First-principles data

tetragonal Ti2Pt2Au2InAl (P-4m2) was studied in DFT-r2SCAN, where its density of states within about 0.2 eV of the Fermi level equals 0.540 states/eV per atom. trigonal Hf2VS3Te3 (P3m1) (fixed Hf2NbS3Te3 cell) was studied in r²SCAN+rVV10, where its lowest optical phonon at the zone centre (negative if imaginary) equals -56.16 cm⁻¹.